When ZrSn$_{2}$Te$_{2}$Se$_{4}$ (#8) is calculated with rev-vdW-DF2, the formation energy is -0.53 eV per atom.
When Cu$_{3}$NiO$_{4}$ (copper nickel oxide) (#69) is calculated with rev-vdW-DF2 (remark: doubtful: it includes the strain energy of another functional's geometry), the formation energy is -0.80 eV per atom.
We ran PET-MAD-S 1.6 (machine-learned potential) on CsAcCl$_{4}$ (cesium actinium chloride) (#227) and found that its formation energy is -2.57 eV per atom.
When KNaEuNbO$_{5}$ (#129) is calculated with DFT-PBEsol, the formation energy is -2.58 eV per atom.
When La$_{3}$RhIn$_{4}$ intermetallic (#229) is calculated with BEEF-vdW, the formation energy is -0.24 eV per atom.
When MnFe$_{2}$Pt$_{8}$ intermetallic (#12) is calculated with MACE-MPA-0 (machine-learned potential), the formation energy is -0.23 eV per atom.
When VW2Si6 (I4/mmm) is calculated with optB88-vdW (remark: doubtful: it includes the strain energy of another functional's geometry), the formation energy is -0.14 eV per atom.
We ran DFT (LDA) on Pd$_{7}$Sn$_{4}$Pb$_{4}$ intermetallic (#6) (remark: doubtful: it includes the strain energy of another functional's geometry) and found that its formation energy is -0.31 eV per atom.
When MnFe$_{2}$Ni$_{2}$ intermetallic (#123) is calculated with hybrid DFT (HSE06) (remark: doubtful: it includes the strain energy of another functional's geometry), the formation energy is -0.11 eV per atom.
When Mg$_{8}$In$_{3}$ intermetallic (#12) is calculated with mBEEF (remark: doubtful: it includes the strain energy of another functional's geometry), the formation energy is -0.11 eV per atom.
We ran PET-OMAD-S+D3(BJ) (machine-learned potential) on In$_{2}$Ga$_{2}$TeSe$_{2}$S (#6) and found that its formation energy is -0.43 eV per atom.
We ran DFT (LDA) on Ca$_{2}$Pd$_{2}$Al$_{4}$SiGe (#38) (remark: doubtful: it includes the strain energy of another functional's geometry) and found that its formation energy is -0.73 eV per atom.
When CdHg$_{3}$Se$_{4}$ (cadmium mercury selenide) (#121) is calculated with DFT (LDA), the formation energy is -0.30 eV per atom.
When MgY2CoO6 (R-3) is calculated with r2SCAN-L (remark: doubtful: it includes the strain energy of another functional's geometry), the formation energy is -2.80 eV per atom.
When ZrCuAl (P-62m) is calculated with DFT-PBEsol, the formation energy is -0.45 eV per atom.
When DyCu2Si2 (I4/mmm) is calculated with SevenNet-l3i5 (machine-learned potential), the formation energy is -0.61 eV per atom.